DFT results

We ran r²SCAN on SrV2F6 (Fddd) and found that its largest atom-resolved magnetic moment is 2.24 μB, its volume magnetization μ0M is 0.00 T and its ferromagnetic stabilization energy relative to the lowest competing magnetic order is -59 meV per magnetic atom.

When LuIrS (F-43m) is calculated with vdW-DF3-opt2, the net spin moment is 0.00 μB/atom.

When BaPd2Ag3 (P6/mmm) is calculated with r²SCAN, the modulus of rigidity is 33 GPa and the E is 88 GPa.

When ScCu4In (F-43m) is calculated with PBE, the net spin moment is 0.00 μB/atom.